Calculated properties

[r2SCAN] CaCo4Hf4NiSb6Ti (space group P3m1): formation energy from the elements = -0.7 eV/atom
[r2SCAN] Al2MgN4Ti (space group Pmn2_1): formation energy from the elements = -1.5 eV/atom
[r2SCAN] AgCuB2Se4 (space group P2221): formation energy from the elements = -0.1 eV/atom
[r2SCAN] Cu15Si4 (space group I-43d): formation energy from the elements = -0.1 eV/atom
[r2SCAN] Cd14InNa (space group Amm2): formation energy from the elements = 0.0 eV/atom
[r²SCAN+rVV10] BeTe2Zn (space group I-42d): formation energy from the elements = -0.5 eV/atom
[r²SCAN+rVV10] SSb4Se5 (space group R-3m): formation energy from the elements = -0.3 eV/atom
[r²SCANh] BeCN2 (space group I-4m2): formation energy from the elements = -0.5 eV/atom
[r²SCAN+U] La2Ni2O7 (space group Fd-3m): formation energy from the elements = -2.0 eV/atom
[OFR2] Ni3Pt (space group P6_3/mmc): formation energy from the elements = 0.0 eV/atom
[HSE06] O5Te2 (space group Pna2_1): formation energy from the elements = -0.9 eV/atom
[r²SCAN+rVV10] BClF6 (space group Amm2): formation energy from the elements = -1.9 eV/atom; vs measured: BClF6 (phase not stated): formation enthalpy -1.807 eV/atom (298 K)